Simulation summary

Task: estimate the DFT-LDA result for ZnTiGa2 in P4/mmm.
Answer: calculated bandgap energy 0.00 eV

Task: estimate the DFT (r2SCAN) result for YTi2TaO8 in I-4m2.
Answer: calculated bandgap energy 3.22 eV

Task: estimate the rMS-RPBEl result for BaAu2P4 in Immm (on the lattice of BaNi2P4).
Answer: calculated bandgap energy 0.00 eV

Q: What does r²SCANh give for FrInTe2 in P6_3/mmc (lattice fixed to that of FrLuTe2)?
A: The calculated bandgap energy is 1.25 eV.

Q: What does hybrid DFT (HSE06) give for Ge5SiN8 in R-3m?
A: The calculated bandgap energy is 3.49 eV.

Q: What does hybrid DFT (HSE06) give for LaRh2Si2N in I4/mmm (+1.5% (100) biaxial strain)?
A: The calculated bandgap energy is 0.00 eV.

Q: What does PBEsol0 give for CdYAsSe in R3m?
A: The calculated bandgap energy is 2.30 eV.

Q: What does HSE12s give for RhPtO2 in R-3m?
A: The calculated bandgap energy is 0.00 eV.

Q: What does hybrid DFT (HSE06) give for Ag2HgGeSSe3 in Cm (-0.5% (001) biaxial strain)?
A: The calculated bandgap energy is 0.79 eV.

Q: What does CAM-B3LYP give for HfZr2SiO8 in I-42m (at p = 10 GPa)?
A: The calculated bandgap energy is 9.15 eV.

Q: What does hybrid DFT (HSE06) give for SrAl2Se4 in I422?
A: The calculated bandgap energy is 4.03 eV.

Q: What does DSH give for SnI2 in R-3m (on the lattice of PbI2)?
A: The calculated bandgap energy is 2.80 eV.
As measured, unstrained SnI2 (C2/m) has a band gap of 2.4 eV.

Task: estimate the rVV10 result for InGa2AlAs4 in R3m.
Answer: calculated bandgap energy 0.00 eV

Task: estimate the hybrid DFT (HSE06) result for Pb2Sn2HgSe5 in Cm.
Answer: calculated bandgap energy 0.83 eV

Task: estimate the BEEF-vdW result for Ti5Pd in Cmmm.
Answer: calculated bandgap energy 0.00 eV

Task: estimate the hybrid DFT (HSE06) result for MgAu4Sn in F-43m.
Answer: calculated bandgap energy 0.00 eV

Q: What does PBEsol+D3 give for BaSrAl2Ga2O8 in P-3?
A: The calculated bandgap energy is 3.55 eV.

Task: estimate the HSE12s result for SrCaSbI in R3m.
Answer: calculated bandgap energy 1.78 eV

Q: What does DFT (PBEsol) give for Sn3Si5 in P-43m?
A: The calculated bandgap energy is 0.43 eV.

Task: estimate the hybrid DFT (HSE06) result for Zr8AgAuGa2 in P422.
Answer: calculated bandgap energy 0.00 eV

Q: What does hybrid DFT (HSE06) give for ZrRuNiSi2 in I-4m2?
A: The calculated bandgap energy is 0.00 eV.

Task: estimate the hybrid DFT (HSE06) result for LaMoN3 in Pmc2_1 ([010] axis strained uniaxially by +1.6%).
Answer: calculated bandgap energy 1.80 eV

Task: estimate the DFT-LDA result for HgSiSe in Pmn2_1.
Answer: calculated bandgap energy 0.00 eV

Task: estimate the hybrid DFT (HSE06) result for NiCu7 in Fm-3m.
Answer: calculated bandgap energy 0.00 eV

Task: estimate the PBEsol+SOC result for Sc2TeSe in R3m.
Answer: calculated bandgap energy 0.00 eV

Q: What does DD-RSH-CAM give for B1 calcium oxide (strained +1.5% in shear between [110] and [001])?
A: The calculated bandgap energy is 6.96 eV.
Measurements on unstrained CaO (Fm-3m) find a band gap of 6.9 eV (direct, optical).

Q: What does r²SCAN0 give for CdZn3S3Se in Pmm2?
A: The calculated bandgap energy is 3.61 eV.

Task: estimate the DFT (r2SCAN) result for Y2TiNiCu2Al3 in Amm2.
Answer: calculated bandgap energy 0.00 eV

Q: What does hybrid DFT (HSE06) give for wolframite-type indium tantalate?
A: The calculated bandgap energy is 5.34 eV.

Task: estimate the GW (G0W0@r²SCAN) result for SrZrO3 (strontium zirconate) in Pnma (-1% (001) biaxial strain).
Answer: calculated bandgap energy 5.55 eV

Task: estimate the DD-r²SCANH result for Zn4SSeTe2 in Cm (+3% strain along [010], no Poisson relaxation).
Answer: calculated bandgap energy 1.54 eV

Task: estimate the DFT (r2SCAN) result for Nb2TiSiC4 in P3m1 (+4.5% shear strain between [1-100] and [0001]).
Answer: calculated bandgap energy 0.00 eV